Calculated properties

YAg2InO4 (P-3m1), at 300 K
functional: r2SCAN meta-GGA
a-axis κph within one 100 nm crystallite: 7.0 W/(m K)
lattice thermal conductivity along the b axis within a single 100 nm grain: 7.0 W/(m K)
lattice thermal conductivity κL of an individual 100 nm crystallite along the c axis: 9.4 W/(m K)

SrZnVF6 (P312, no. 149), at 300 K
functional: r²SCAN+U
a-axis κph within one 100 nm crystallite: 2.6 W/(m K)
lattice thermal conductivity along the b axis within a single 100 nm grain: 2.6 W/(m K)
lattice thermal conductivity κL of an individual 100 nm crystallite along the c axis: 2.4 W/(m K)

Mn2RhSe4 (Cm), at 300 K
functional: r2SCAN meta-GGA
remark: metallic, and in good metals electrons carry most of the heat; the lattice part leaves out scattering by electrons, so may be too high
a-axis κph within one 100 nm crystallite: 1.1 W/(m K)
lattice thermal conductivity along the b axis within a single 100 nm grain: 2.1 W/(m K)
lattice thermal conductivity κL of an individual 100 nm crystallite along the c axis: 1.2 W/(m K)

CsSmCdTe3 (Cmcm, no. 63), at 300 K
functional: r²SCAN+rVV10
a-axis κph within one 100 nm crystallite: 1.2 W/(m K)
lattice thermal conductivity along the b axis within a single 100 nm grain: 0.34 W/(m K)
lattice thermal conductivity κL of an individual 100 nm crystallite along the c axis: 0.82 W/(m K)

Al2SeO6 (Pnnm, no. 58), at 300 K
functional: r2SCAN meta-GGA
a-axis κph within one 100 nm crystallite: 10 W/(m K)
lattice thermal conductivity along the b axis within a single 100 nm grain: 18 W/(m K)
lattice thermal conductivity κL of an individual 100 nm crystallite along the c axis: 16 W/(m K)

BaY2Te4 (Cmcm, no. 63), at 300 K
functional: r²SCAN+rVV10
a-axis κph within one 100 nm crystallite: 1.5 W/(m K)
lattice thermal conductivity along the b axis within a single 100 nm grain: 0.82 W/(m K)
lattice thermal conductivity κL of an individual 100 nm crystallite along the c axis: 0.76 W/(m K)

Mg2Cd2Te3Se (C2, no. 5), at 300 K
functional: r²SCAN+rVV10
a-axis κph within one 100 nm crystallite: 1.9 W/(m K)
lattice thermal conductivity along the b axis within a single 100 nm grain: 1.9 W/(m K)
lattice thermal conductivity κL of an individual 100 nm crystallite along the c axis: 2.0 W/(m K)

RhSbSe4 (C2/m), at 300 K
functional: r²SCAN+rVV10
a-axis κph within one 100 nm crystallite: 1.2 W/(m K)
lattice thermal conductivity along the b axis within a single 100 nm grain: 13 W/(m K)
lattice thermal conductivity κL of an individual 100 nm crystallite along the c axis: 11 W/(m K)

RbNbO3 (P-1), at 300 K
functional: r2SCAN meta-GGA
a-axis κph within one 100 nm crystallite: 1.2 W/(m K)
lattice thermal conductivity along the b axis within a single 100 nm grain: 0.53 W/(m K)
lattice thermal conductivity κL of an individual 100 nm crystallite along the c axis: 0.45 W/(m K)

Tb2SnS5 (Pbam, no. 55), at 600 K
functional: r2SCAN meta-GGA
a-axis κph within one 100 nm crystallite: 1.1 W/(m K)
lattice thermal conductivity along the b axis within a single 100 nm grain: 1.4 W/(m K)
lattice thermal conductivity κL of an individual 100 nm crystallite along the c axis: 2.0 W/(m K)

layered LiCrO2 (R-3m), at 300 K
functional: r²SCAN+U
a-axis κph within one 100 nm crystallite: 16 W/(m K)
lattice thermal conductivity along the b axis within a single 100 nm grain: 16 W/(m K)
lattice thermal conductivity κL of an individual 100 nm crystallite along the c axis: 4.3 W/(m K)

LaCuW2O8 (P-1, no. 2), at 300 K
functional: r2SCAN meta-GGA
a-axis κph within one 100 nm crystallite: 1.5 W/(m K)
lattice thermal conductivity along the b axis within a single 100 nm grain: 1.4 W/(m K)
lattice thermal conductivity κL of an individual 100 nm crystallite along the c axis: 1.2 W/(m K)